Within r²SCAN, an In atom (bonded to 6 O; 3.77 Å from the defect) at interstitial H (charge +1; as a hydroxyl; nearest metals Zn at 2.5 Å, In at 2.7 Å, Zn at 2.7 Å, In at 2.8 Å and Ga at 3.1 Å) in amorphous In-Ga-Zn oxide (In:Ga:Zn = 2:3:1) (remark: not checked against measurements; a learned potential made the glass; includes a lasting rearrangement of the glass; without the cell's charged background, about 0.2 eV higher per unit of positive charge; with the core hole its sign may differ) is found to have an initial-state In 1s core-level binding energy shift relative to the In average in the defect-free film of -0.21 eV and an initial-state In 1s core-level shift (CLS) from the same atom's binding energy in the pristine structure of -0.12 eV. Within ωB97M-V/C-PCM//B3LYP-D4, the aqueous cleavage of the Ga-O bond of Ga(OH)2(H2O)-OSn(OH)3 (a cluster model of an oxide of In, Ga, Zn or Sn, such as IGZO or ITO) by OH⁻ (3 extra explicit H2O, [etchant] = 1 M, hydrolysis pathway) (remark: this method missed its lab check; the metal has fewer neighbors than in many solids, so may react far more easily than its film; the metal may hold too few waters; ωB97M-V's barriers on metals are below measured ones; forms with a further bridge, which can be much lower, were left out) is found to have a common logarithm of the transition-state theory (TST) rate per bond per second in 1 molar etchant at 25 °C of 8.0. the prereaction complex for gas-phase formation of RuH(PH₂)(CO)₃ from Ru(CO)₃ and PH₃ by oxidative addition (OA) (spin singlet) was studied in ωB97X-D3(BJ), where its entropy relative to the separated reactants at 298 K and 1 bar equals -152.9 J/(mol K) and its Hirshfeld charge of the first reactant fragment equals -0.19 e. Within r²SCAN+rVV10, a C atom (bonded to 3 H and C; one of 2 alike) of intact adsorbed Hf(MeCp)2Me(OMe) on Ru(0001) surface with a 1/4 ML p(2×2) oxygen adlayer in hcp hollow sites (surface concentration Γ = 0.57 nm⁻²) (remark: at best metastable, as a reacted form is lower) is found to have a minimum bond distance r_min(C–H) of 1.09 Å, a longest C-H bond distance of 1.12 Å, a bonded C–C distance of 1.48 Å and a height above the topmost non-hydrogen atom of the adsorbate-free surface of 1.7 Å. Zn_4 on bare Si(100)-p(2×2) featuring buckled surface dimers, no passivation (without surface reaction) was studied in HSE06+D3(BJ)//r²SCAN+rVV10 (remark: the same calculation in r2SCAN+rVV10 missed its lab check), where its E(heaped or upright) − E(flat-lying) equals 0.82 eV. Within r²SCAN, interstitial He in AuAl2 (Fm-3m) (most stable site, He next to 8 Al and 6 Au) is found to have a ħω_min of the three He normal modes (frozen host) of 60 meV, a ħω_2 of He in the frozen host (ω1 ≤ ω2 ≤ ω3) of 60 meV and an energy of the highest of the three local vibrational modes of He in a frozen host lattice of 60 meV. the aqueous cleavage of the Si-O bond of SiF-O at a bridgehead of the cage Si(OSiH2O)3SiH (a cluster model of SiO2) by HF with H3O⁺ (extra explicit H2O: 3, etchant: 1 mol/L, preassociated, mechanism: associative) was studied in LC-ωPBE-D3(BJ)/SMD//B3LYP-D4 (remark: this method missed its lab check), where its ΔG(separated reactants → reactant complex) at 25 °C equals 35.8 kJ/mol, its ΔG‡(TS1) vs. separated reactants (Si–F formation + H transfer, 25 °C) equals 70.3 kJ/mol, its relative free energy ΔG of the adduct IM1 at 25 °C (separated reactants taken as zero) equals 59.1 kJ/mol, its G(INT2, adduct) − G(separated reactants) at 25 °C equals 52.7 kJ/mol and its G_rel of the product complex (25 °C, reference: infinitely separated reactants) equals 15.5 kJ/mol. An O atom (bonded to 2 In and 2 Zn; 3.55 Å from the defect) at an O vacancy holding two H (charge 0; as two H on metals; the missing O was bonded to 1 In, 1 Ga and 2 Zn; nearest metals Ga at 1.6 Å, Zn at 1.9 Å, In at 2.5 Å, Zn at 2.7 Å and Zn at 3.4 Å) in amorphous indium gallium zinc oxide with an atomic ratio of In:Ga:Zn = 4:2:3 was studied in r²SCAN (remark: not checked against measurements; a learned potential made the glass; with the core hole its sign may differ), where its initial-state O 1s core-level binding energy shift relative to the O average in the defect-free film equals 0.01 eV and its initial-state O 1s core-level shift (CLS) from the same atom's binding energy in the pristine structure equals -0.32 eV. The recoil ejection of O from the surface of initially clean Ge(100)-p(2×2) (asymmetric dimers) with 3.1 O/nm² added (individual trajectory of oxygen recoiling perpendicularly outward from 0.13 Å below the slab's highest atom, initial kinetic energy 7.963 eV, 2 O–Ge bonds to the surface, 0 K, 1.28 nm² cell) was studied in r²SCAN molecular dynamics, where its restoring force on O at 66.34 fs equals 0.43 eV/Å and its restoring force on O at 86.48 fs equals 0.17 eV/Å. isolated Ni(ads) on biaxially strained Cu(111) (ε = −3%, compressive) was studied in transition-state theory on r²SCAN+rVV10 (remark: not checked against measurements; functionals disagree on its spin; only a scale, as the barrier is under 3 kT), where its k_hop per path along the easiest direction (T = 25 °C) equals 5e+11 s⁻¹, its k_hop per path along the easiest direction (T = 100 °C) equals 6.7e+11 s⁻¹, its k_hop per path along the easiest direction (T = 250 °C) equals 9.3e+11 s⁻¹ and its k_hop per path along the easiest direction (T = 400 °C) equals 1.1e+12 s⁻¹. H loss from cyclo[CCH(O)CH₂CH₂CCHCH₂CH₂]* to the surface, giving cyclo[CCH(O)CH₂CH₂CCHCHCH₂]* + H*, on Rh(100) was studied in rev-vdW-DF2 (remark: this method missed its lab check; the path may rise further; only an estimate, as no saddle converged), where its transition-state energy relative to the adsorbed reactant equals 0.28 eV. The etch step (*Ge)2(*SiCl)GeCl → (*Ge)2GeCl2 + *Si (Cl moving from its neighbour; once the site has reacted with 1 Cl2) on Si₀.₅Ge₀.₅(100)-p(2×2) buckled-dimer surface, no adsorbates (in-plane cell area of 1.22 nm²) was studied in r²SCAN+rVV10 (remark: one random arrangement of the alloy), where its μ⊥(TS) − μ⊥(initial surface) per cell, positive toward the vacuum equals -0.05 e Å, its Hirshfeld partial charge on the reacting silicon in the transition state equals 0.09 e, its Hirshfeld partial charge on the reacting germanium in the transition state equals 0.14 e and its Hirshfeld partial charge on the reacting chlorine in the transition state equals -0.13 e. Within PBEsol, Sb substituting for Si at the coincidence interface of tetragonal MoSi₂(110) with Ti-terminated TiN(111) (areal solute density 1/0.71 nm⁻², commensurate 4:9 surface cells, θ = 0.1°, ε(TiN) = 0.9%, 0.6%) (remark: not checked against measurements; an idealized interface, with no sites tried inside the TiN) is found to have a ΔE_seg for the lowest-energy segregation site, bulk MoSi₂ substitutional reference (negative = attractive) of -0.53 eV. aqueous [Zr(C2O4)(OH)(H2O)4]⁺ (pentagonal bipyramidal, singlet, ligand bound by 2 carboxyl O; ligand, in any protonation state: oxalate) was studied in ωB97M-V/SMD//B3LYP-D4 with no outer waters, where its q_IAO(Zr) equals 1.78 e, its oxalate group charge from IAO analysis equals -1.31 e, its mean net charge per inner-sphere water molecule in the intrinsic atomic orbital basis equals 0.21 e, its IAO charge on the hydroxide ligand equals -0.31 e and its charge of the most positive hydrogen atom in the intrinsic atomic orbital basis equals 0.449 e. Within HISS, O interstitial near the interface of SiO₂ and Si₀.₇₅Ge₀.₂₅(001) strained to Si (1.9 Å past interface 1 into the amorphous SiO₂, for q = +1 bound to 1 Ge + 2 Si, for q = -2 bound to 2 Si) (remark: one site in one model; one charge is only metastable; the same calculation in HSE06 missed its lab check) is found to have a Fermi level position above the Si₀.₇₅Ge₀.₂₅ VBM where the stable charge state changes between 0 and -1 of 2.55 eV. An In atom (bonded to 5 O; 3.53 Å from the defect) at two interstitial H from a split H2 (charge 0; as one H on metal and a hydroxyl; the metals nearest to either H are In at 1.8 Å, Ga at 2.3 Å, In at 2.7 Å, In at 2.7 Å and In at 2.8 Å) in amorphous InGaO_x (In/Ga = 1/1) was studied in LAK on r²SCAN geometries (remark: such values missed their lab check, which had only other elements; a learned potential made the glass), where its ¹¹⁵In NMR quadrupolar coupling parameter C_Q equals -179 MHz. Within HSE06, interstitial-type O defect near the interface of an orthorhombic Hf₀.₅Zr₀.₅O₂(100) layer on non-crystalline Al₂O₃ (depth of 2.4 Å in amorphous Al₂O₃ from interface 1, 4 Al neighbor(s) in charge state 0, 3 Al neighbor(s) in charge state -2) (remark: one site in one model; a metastable level; not converged with the cell's size; this method missed its lab check) is found to have a trap energy above the o-Hf₀.₅Zr₀.₅O₂ valence band maximum, 0/-1 transition of 2.75 eV, a thermodynamic (0/-1) charge-state transition level below the CB minimum of orthorhombic-phase Hf₀.₅Zr₀.₅O₂ of 2.82 eV, a thermodynamic transition level ε(0/-1) relative to the valence band maximum of amorphous Al₂O₃ of 2.33 eV, an EC − Et (0/-1, a-Al₂O₃) of 3.11 eV, a trap energy above the o-Hf₀.₅Zr₀.₅O₂ valence band maximum, -1/-2 transition of 2.13 eV and a thermodynamic (-1/-2) charge-state transition level below the CB minimum of orthorhombic-phase Hf₀.₅Zr₀.₅O₂ of 3.44 eV. the gas-phase protolysis Ni(Me-amd)2 + HI → Ni(Me-amd)I + HMe-amd (HMe-amd: N,N'-dimethylacetamidine, Me-amd: N,N'-dimethylacetamidinate) was studied in ωB97M-V//ωB97X-D3(BJ) (remark: this method missed its lab check on transition metals' reaction enthalpies), where its ΔrH(298 K) equals -45.5 kJ/mol, its ΔG_rxn (100 °C, 1 bar) equals -70.9 kJ/mol, its ΔG_rxn (200 °C, 1 bar) equals -78.6 kJ/mol, its ΔG_rxn (300 °C, 1 bar) equals -86.5 kJ/mol and its ΔG_rxn (400 °C, 1 bar) equals -94.4 kJ/mol. Ti on Al's site in zinc-blende AlAs (F-43m) (in its lowest form at each charge) was studied in r²SCAN (remark: not checked against measurements), where its one third of the trace of the isotropic elastic dipole tensor, Tr(P)/3, in the -1 charge state with the Fermi energy at the valence-band edge (positive if the defect expands the lattice) equals 3.9 eV. Within DD-PBE0 on HSE06 geometries, Sb on Hf's site in HfZrO4 (Pc) (polar orthorhombic phase, Hf and Zr in alternate (001) planes, charge 0, spin 1/2, about C1 symmetry, nucleus: O with 1 Sb at 2.04 Å, 1 Hf at 2.13 Å and 1 Zr at 2.17 Å, 2.04 Å from the atom with the most spin) (remark: this charge is never the stable one) is found to have a ¹⁷O hyperfine coupling (Axx + Ayy + Azz)/3 of -84.6 MHz, a ¹⁷O anisotropic HFCC A_aniso (A∥ = A_iso + 2A_aniso) of -21.4 MHz, an oxygen-17 quadrupole coupling constant (QCC) of -4.45 MHz and a spin density integrated over the atom's Voronoi cell of 0.128 electrons. A Si atom (in F3Si; bonded to 3 F, and to O of the surface) of reacted SiF4 (split into F3Si (on Hf and O) and F (on Hf)) on bare, unpassivated (001) surface of the monoclinic polymorph of HfO₂ (surface concentration Γ = 0.95 nm⁻²) was studied in r²SCAN ΔSCF on r²SCAN+rVV10 geometries (remark: not checked against measurements; the surface is metastable, as it has a lower form; other products may be lower), where its shift in Si 2p3/2 core ionisation energy relative to silicon attached to 4 F in SiF₄ gas equals -1.52 eV, its Si 2p3/2 binding-energy shift excluding final-state relaxation, relative to Si coordinated to 4 F in gaseous SiF₄ equals 0.25 eV and its Si 2p3/2 final-state shift (screening part only) vs. Si bonded to 4 F in SiF₄(g) equals -1.77 eV. Within RPBE//rev-vdW-DF2, the reaction Ni(tmeda)Cl2* → Ni(tmeda)Cl* + Cl* on Ni/Si-terminated NiSi(111) precovered with 2.6 Si per nm² (1.54 nm² cell, tmeda: tetramethylethylenediamine) (remark: the surface itself rearranges; may be bound too weakly, as this method favours another spin; further bonds break past the saddle) is found to have a TS energy vs. gas-phase reactant of 0.17 eV. Within r²SCAN+rVV10, the band of the bend of OH bonded to Si (mixed with the Si-O stretch of OH bonded to Si; the 4th highest in wavenumber of 4 such; one mode per cell) at the reacting site after the step O-H* + Hf(NMe2)4 → O-Hf(NMe2)3* + HNMe2 on 4H-SiC(0001) with 1 ML of OH atop the surface Si atoms (simulation cell of 1.0 nm²) (remark: an idealized termination; the product may have lower forms) is found to have a harmonic vibrational frequency of 919 1/cm and a harmonic wavenumber ν̃ of the deuterated analogue (D instead of H) of 677 1/cm. Within HSE06, O vacancy in amorphous In–Zn–O with a cation ratio In:Zn of 1:3 (averaged over 3 sites with 2 In and 1 Zn around the O site) (remark: a learned potential made the glass; not checked against measurements; the RPA puts such levels lower in energy; leaves out sites that trap nothing; some of its traps are shallow in r2SCAN, and may ionise in a larger cell) is found to have a CTL (+2/0) depth from the CBM, including any downhill hop at each charge of -0.34 eV. Cu diffusion along the Σ19 (331)[1-10] symmetric tilt grain boundary in fcc Al was studied in RPBE (remark: the same calculation in r2SCAN missed its lab check), where its migration barrier of the Cu_Al–V_Al complex in the [1-10] direction equals 0.47 eV, its migration barrier of the Cu_Al–V_Al complex in the [11-6] direction equals 0.75 eV, its migration activation energy Em of interstitial(cy) Cu parallel to [1-10] equals 0.18 eV and its migration activation energy Em of interstitial(cy) Cu parallel to [11-6] equals 1.05 eV. S on N's site next to a vacancy of Ga in wurtzite GaN (P63mc) (net spin 2 μB at charge 0 and 1 μB at charge -1) was studied in DD-r²SCAN (remark: such values missed their lab check), where its FWHM at 0 K of the luminescence from electron capture by a centre of charge 0 equals 0.43 eV and its FWHM at 0 K of the luminescence from hole capture by a centre of charge -1 equals 0.41 eV. water-induced Si–Br bond scission in the Si(SiH₃)₃–Br cluster model of post-halogen-etch Si in aqueous media (no explicit water beyond the model, etchant concentration 1 mol·L⁻¹, direct mechanism, no adduct formed) was studied in PBE0-D3(BJ)/SMD//B3LYP-D4 (remark: this method missed its lab check; rough, as its top isn't a saddle), where its Gibbs energy of activation at 25 °C taken as the largest increase from the reactants or any preceding minimum equals 114.0 kJ/mol and its log10 k (Eyring, per bond, k in s⁻¹, 25 °C, pure water) equals -7.2. The reaction La-O-H* + SiH(NMe2)3 → La-O-SiH(NMe2)2* + HNMe2 (next cycle's ligand exchange; following O-H* + LaCp3 → O-La(C5H5)2* + CpH and then O-La(C5H5)2* + H2O → O-La(C5H5)(OH)* + CpH and then O-La(C5H5)(OH)* + H2O → O-La(OH)2* + CpH; the grafted La is bonded to two O and two OH of the surface) on (101) surface of α-cristobalite SiO₂ with 4.9 Q³ silanols per nm² (simulation cell of area 1.63 nm²) was studied in transition-state theory on HSE06-D3(BJ)//r²SCAN+rVV10 (remark: r2SCAN+rVV10 missed its lab check on barriers; a higher saddle may lie on the way; the reference surface relaxed to a lower form; the starting fragment isn't quite the equation's), where its common logarithm of the rate coefficient in s⁻¹ for reaction from the adsorbed state at T = 100 °C equals 4.6, its common logarithm of the rate coefficient in s⁻¹ for reaction from the adsorbed state at T = 200 °C equals 6.3, its common logarithm of the rate coefficient in s⁻¹ for reaction from the adsorbed state at T = 300 °C equals 7.4 and its common logarithm of the rate coefficient in s⁻¹ for reaction from the adsorbed state at T = 400 °C equals 8.2. Within RPBE-D3//r²SCAN+rVV10, Mo(CO)₆ adsorbed at the bare (0001) face of β-Si₃N₄ (not dissociated, surface concentration 0.67E14 cm-2) (remark: not checked against measurements; the surface is metastable, as it has a lower form; at best metastable, as a reacted form is lower in r2SCAN+rVV10) is found to have an E_ads (negative for stable adsorption) of -3.95 eV. O vacancy in amorphous In–Y–O with a cation ratio In:Y of 5:1 (EF at the CBM, referenced to ½O₂) was studied in HSE06 (remark: a learned potential made the glass; not checked against measurements), where its σ of the defect formation energy E^f over all sampled sites for q = +2 equals 0.53 eV. layered hexagonal Al₀.₇₅Sc₀.₂₅N kept flat, O substituting on 6.25% of the anion sites, with vacancies on 2.08% of the cation sites compensating (pinned to the wurtzite polymorph's (0001) surface mesh, biaxial in-plane strain of +1%, cation disorder from a single Al₃₅Sc₁₂N₄₅O₃ SQS) was studied in LDA (remark: not checked against measurements), where its cell length a equals 3.235 Å and its unit-cell dimension along the c axis equals 4.351 Å. Silicon at the oxygen position in monoclinic Ga₂O₃ (3-fold O site (2 tetrahedral Ga neighbors), q = 0, off-site Si configuration, n_def = 1e20 cm⁻³) was studied in HSE06 (partly with r²SCAN force constants) + T-matrix and Boltzmann transport (remark: the same calculation in r2SCAN missed its lab check), where its average rate of phonon scattering by defects at 1.5 THz from bond-stiffness changes alone equals 3.0 ns⁻¹, its average rate of phonon scattering by defects at 2 THz from bond-stiffness changes alone equals 15 ns⁻¹, its average rate of phonon scattering by defects at 3 THz from bond-stiffness changes alone equals 130 ns⁻¹, its average rate of phonon scattering by defects at 4 THz from bond-stiffness changes alone equals 130 ns⁻¹ and its average rate of phonon scattering by defects at 6 THz from bond-stiffness changes alone equals 130 ns⁻¹.